Simulation summary

We ran scalar-relativistic Hartree-Fock on an isolated pair of neutral Y and Xe atoms (lowest electronic state found, relative to the separate atoms) (remark: not checked against measurements) and found that its two-body interaction energy at 3.75 Å separation is 0.235 eV.
We ran scalar-relativistic Hartree-Fock on a neutral Y atom interacting with a neutral Os atom in vacuum (state: lowest found, energy reference: free atoms) (remark: not checked against measurements; lacks spin-orbit coupling, which matters here) and found that its two-body interaction energy at 1.8 Å separation is 4.421 eV and its two-body interaction energy at 2 Å separation is 1.629 eV.
When a neutral Mo atom interacting with a neutral Hg atom in vacuum (state: lowest found, energy reference: free atoms) is calculated with scalar-relativistic LDA (remark: not checked against measurements), the two-body interaction energy at 1.5 Å separation is 33.02 eV, the two-body interaction energy at 1.6 Å separation is 22.28 eV, the two-body interaction energy at 1.8 Å separation is 9.762 eV, the two-body interaction energy at 2 Å separation is 3.899 eV, the two-body interaction energy at 2.2 Å separation is 1.119 eV and the two-body interaction energy at 2.4 Å separation is -0.075 eV.
When an isolated pair of neutral Cs and La atoms (lowest electronic state found, relative to the separate atoms) is calculated with scalar-relativistic ωB97M-V (remark: not checked against measurements), the two-body interaction energy at 2.4 Å separation is 2.587 eV, the two-body interaction energy at 2.6 Å separation is 0.929 eV, the two-body interaction energy at 2.8 Å separation is 0.135 eV, the two-body interaction energy at 3 Å separation is -0.236 eV and the two-body interaction energy at 3.25 Å separation is -0.448 eV.
When an isolated pair of neutral B and Mo atoms (lowest electronic state found, relative to the separate atoms) is calculated with scalar-relativistic ωB97M-V (remark: not checked against measurements), the two-body interaction energy at 0.4 Å separation is 864.7 eV, the two-body interaction energy at 0.45 Å separation is 624.3 eV, the two-body interaction energy at 0.5 Å separation is 462.2 eV, the two-body interaction energy at 0.6 Å separation is 267.8 eV, the two-body interaction energy at 0.7 Å separation is 159.7 eV and the two-body interaction energy at 0.8 Å separation is 94.88 eV.
We ran scalar-relativistic LDA on a neutral H atom interacting with a neutral Na atom in vacuum (state: lowest found, energy reference: free atoms) (remark: not checked against measurements) and found that its two-body interaction energy at 1.2 Å separation is 0.381 eV, its two-body interaction energy at 1.3 Å separation is -0.544 eV and its two-body interaction energy at 1.4 Å separation is -1.188 eV.
When a neutral Sn atom interacting with a neutral Os atom in vacuum (state: lowest found, energy reference: free atoms) is calculated with scalar-relativistic PBE0 (remark: not checked against measurements), the two-body interaction energy at 0.9 Å separation is 463.6 eV and the two-body interaction energy at 1 Å separation is 292.7 eV.
When a neutral Ne atom interacting with a neutral As atom in vacuum (state: lowest found, energy reference: free atoms) is calculated with scalar-relativistic MP2 (remark: not checked against measurements), the two-body interaction energy at 1 Å separation is 51.64 eV, the two-body interaction energy at 1.1 Å separation is 32.22 eV, the two-body interaction energy at 1.2 Å separation is 20.76 eV, the two-body interaction energy at 1.3 Å separation is 13.87 eV, the two-body interaction energy at 1.4 Å separation is 9.630 eV and the two-body interaction energy at 1.5 Å separation is 6.971 eV.
When an isolated pair of neutral Ne and Pd atoms (lowest electronic state found, relative to the separate atoms) is calculated with scalar-relativistic Hartree-Fock (remark: not checked against measurements), the two-body interaction energy at 0.5 Å separation is 909.5 eV, the two-body interaction energy at 0.6 Å separation is 501.8 eV, the two-body interaction energy at 0.7 Å separation is 295.9 eV, the two-body interaction energy at 0.8 Å separation is 183.2 eV, the two-body interaction energy at 0.9 Å separation is 116.2 eV and the two-body interaction energy at 1 Å separation is 74.26 eV.
We ran scalar-relativistic CCSD(T) on a neutral Al atom interacting with a neutral Kr atom in vacuum (state: lowest found, energy reference: free atoms) (remark: not checked against measurements) and found that its two-body interaction energy at 0.7 Å separation is 333.1 eV, its two-body interaction energy at 0.8 Å separation is 210.5 eV, its two-body interaction energy at 0.9 Å separation is 140.9 eV, its two-body interaction energy at 1 Å separation is 98.04 eV, its two-body interaction energy at 1.1 Å separation is 69.14 eV and its two-body interaction energy at 1.2 Å separation is 48.59 eV.
When an isolated pair of neutral Nb and Lu atoms (lowest electronic state found, relative to the separate atoms) is calculated with scalar-relativistic MP2 (remark: not checked against measurements; less sure, as one determinant describes the pair poorly), the two-body interaction energy at 1.8 Å separation is 1.404 eV and the two-body interaction energy at 2.2 Å separation is -1.222 eV.
When a neutral Ar atom interacting with a neutral V atom in vacuum (state: lowest found, energy reference: free atoms) is calculated with scalar-relativistic MP2 (remark: not checked against measurements), the two-body interaction energy at 1.1 Å separation is 53.10 eV, the two-body interaction energy at 1.2 Å separation is 36.18 eV, the two-body interaction energy at 1.3 Å separation is 24.74 eV, the two-body interaction energy at 1.4 Å separation is 17.06 eV, the two-body interaction energy at 1.5 Å separation is 11.71 eV and the two-body interaction energy at 1.6 Å separation is 7.994 eV.